DFT results

We ran r²SCAN+rVV10 on AtCdTe (C2/m) and found that its hole DOS effective mass is 1.2 m₀, its VB effective density of states at 300 K is 3.2e+19 cm⁻³ and its energy separation between the two highest valence bands is 0.38 eV.
We ran r2SCAN meta-GGA on ClH2O2Tb (P21/m) and found that its hole DOS effective mass is 2.2 m₀, its VB effective density of states at 300 K is 8.2e+19 cm⁻³ and its energy separation between the two highest valence bands is 0.09 eV.
We ran r²SCAN+rVV10 on BiS3Y (P21/m) and found that its hole DOS effective mass is 1.1 m₀, its VB effective density of states at 300 K is 3e+19 cm⁻³ and its energy separation between the two highest valence bands is 0.30 eV.
We ran r²SCAN+rVV10 on ClCuSe2 (P21/c) and found that its hole DOS effective mass is 3.3 m₀, its VB effective density of states at 300 K is 1.5e+20 cm⁻³ and its energy separation between the two highest valence bands is 0.00 eV.
When F11OV3 (Pc) is calculated with r²SCAN+U+rVV10, the hole DOS effective mass is 13 m₀, the VB effective density of states at 300 K is 1.2e+21 cm⁻³ and the separation of the two highest valence bands in the VBM spin channel is 0.02 eV.
We ran r²SCAN+rVV10 on AgBr3Hg (Cmc21) and found that its hole DOS effective mass is 2.3 m₀, its VB effective density of states at 300 K is 9e+19 cm⁻³ and its energy separation between the two highest valence bands is 0.17 eV.
When CaICl2 (P-1) is calculated with r²SCAN+rVV10, the hole DOS effective mass is 5.0 m₀, the VB effective density of states at 300 K is 2.8e+20 cm⁻³ and the energy separation between the two highest valence bands is 0.41 eV.
We ran r²SCAN+rVV10 on C14H12F2MgO6 (P21/c) and found that its hole DOS effective mass is 17 m₀, its VB effective density of states at 300 K is 1.7e+21 cm⁻³ and its energy separation between the two highest valence bands is 0.00 eV.
When ordered SnTe0.5Se1.5 (Pm) is calculated with r²SCAN+rVV10, the hole DOS effective mass is 1.4 m₀, the VB effective density of states at 300 K is 4e+19 cm⁻³ and the energy separation between the two highest valence bands is 0.37 eV.
We ran r²SCAN+rVV10 on gibbsite AlH3O3 (P21/c) and found that its hole DOS effective mass is 17 m₀, its VB effective density of states at 300 K is 1.7e+21 cm⁻³ and its energy separation between the two highest valence bands is 0.00 eV.
We ran r²SCAN+rVV10 on AlO3Sb (P212121) and found that its hole DOS effective mass is 10 m₀, its VB effective density of states at 300 K is 8.1e+20 cm⁻³ and its energy separation between the two highest valence bands is 0.00 eV.
When ZnHPO4·H2O (P-1) is calculated with r²SCAN+rVV10, the hole DOS effective mass is 10 m₀, the VB effective density of states at 300 K is 8.2e+20 cm⁻³ and the energy separation between the two highest valence bands is 0.03 eV.
When AgS2Sb (Pnma) is calculated with r2SCAN meta-GGA, the hole DOS effective mass is 4.5 m₀, the VB effective density of states at 300 K is 2.4e+20 cm⁻³ and the energy separation between the two highest valence bands is 0.00 eV.
When Br2DyI (C2/m) is calculated with r²SCAN+rVV10, the hole DOS effective mass is 1.5 m₀, the VB effective density of states at 300 K is 4.5e+19 cm⁻³ and the energy separation between the two highest valence bands is 0.08 eV.
When C12H10O2PbS2 (P21/c) is calculated with r²SCAN+rVV10, the hole DOS effective mass is 3.0 m₀, the VB effective density of states at 300 K is 1.3e+20 cm⁻³ and the energy separation between the two highest valence bands is 0.00 eV.
We ran r²SCAN+rVV10 on IO2Ta (Cmcm) and found that its hole DOS effective mass is 1.6 m₀, its VB effective density of states at 300 K is 5.3e+19 cm⁻³ and its energy separation between the two highest valence bands is 0.00 eV.
We ran r²SCAN+rVV10 on IO3 (P-1) and found that its hole DOS effective mass is 8.7 m₀, its VB effective density of states at 300 K is 6.4e+20 cm⁻³ and its energy separation between the two highest valence bands is 0.01 eV.
When ordered SnSe0.5S1.5 (P-1) is calculated with r²SCAN+rVV10, the hole DOS effective mass is 4.5 m₀, the VB effective density of states at 300 K is 2.4e+20 cm⁻³ and the energy separation between the two highest valence bands is 0.04 eV.
When C12H12CaN2O8 (P21/c) is calculated with r²SCAN+rVV10, the hole DOS effective mass is 14 m₀, the VB effective density of states at 300 K is 1.3e+21 cm⁻³ and the energy separation between the two highest valence bands is 0.00 eV.
When ordered BiIn2.25Ga0.75S6 (Pm) is calculated with r²SCAN+rVV10, the hole DOS effective mass is 5.0 m₀, the VB effective density of states at 300 K is 2.8e+20 cm⁻³ and the energy separation between the two highest valence bands is 0.02 eV.
When ordered In0.5Al0.5F2 (C2/m) is calculated with r²SCAN+rVV10, the hole DOS effective mass is 2.0 m₀, the VB effective density of states at 300 K is 6.9e+19 cm⁻³ and the energy separation between the two highest valence bands is 2.99 eV.
When PdSe2Ti (C2/m) is calculated with r²SCAN+rVV10, the hole DOS effective mass is 2.2 m₀, the VB effective density of states at 300 K is 8.1e+19 cm⁻³ and the energy separation between the two highest valence bands is 0.19 eV.
We ran r²SCAN+rVV10 on C6H18I4N2Pb (P21/c) and found that its hole DOS effective mass is 1.1 m₀, its VB effective density of states at 300 K is 2.9e+19 cm⁻³ and its energy separation between the two highest valence bands is 0.34 eV.
We ran r²SCAN+rVV10 on C7H14ClN10O6Pr (P-1) and found that its hole DOS effective mass is 15 m₀, its VB effective density of states at 300 K is 1.4e+21 cm⁻³ and its energy separation between the two highest valence bands is 0.00 eV.
When ClIMoO2 (Cc) is calculated with r²SCAN+rVV10, the hole DOS effective mass is 6.8 m₀, the VB effective density of states at 300 K is 4.4e+20 cm⁻³ and the energy separation between the two highest valence bands is 0.01 eV.
We ran r²SCAN+rVV10 on Sc(NH3)(NH2)F2 (P21/c) and found that its hole DOS effective mass is 9.4 m₀, its VB effective density of states at 300 K is 7.2e+20 cm⁻³ and its energy separation between the two highest valence bands is 0.00 eV.
We ran r²SCAN+rVV10 on BBiSe4Sr (C2/m) and found that its hole DOS effective mass is 0.78 m₀, its VB effective density of states at 300 K is 1.7e+19 cm⁻³ and its energy separation between the two highest valence bands is 0.54 eV.
When GdPS3Se (P-1) is calculated with r²SCAN+rVV10, the hole DOS effective mass is 1.9 m₀, the VB effective density of states at 300 K is 6.4e+19 cm⁻³ and the separation of the two highest valence bands in the VBM spin channel is 0.15 eV.
When Br2Cl2In2Sn (C2/m) is calculated with r²SCAN+rVV10, the hole DOS effective mass is 1.9 m₀, the VB effective density of states at 300 K is 6.7e+19 cm⁻³ and the energy separation between the two highest valence bands is 0.98 eV.
When Hg(NH2)Cl (Pmma) is calculated with r²SCAN+rVV10, the hole DOS effective mass is 1.6 m₀, the VB effective density of states at 300 K is 5e+19 cm⁻³ and the energy separation between the two highest valence bands is 0.56 eV.
We ran r²SCAN+rVV10 on P15Rb (P-1) and found that its hole DOS effective mass is 4.8 m₀, its VB effective density of states at 300 K is 2.7e+20 cm⁻³ and its energy separation between the two highest valence bands is 0.07 eV.
When CuP15 (P-1) is calculated with r²SCAN+rVV10, the hole DOS effective mass is 2.5 m₀, the VB effective density of states at 300 K is 9.9e+19 cm⁻³ and the energy separation between the two highest valence bands is 0.02 eV.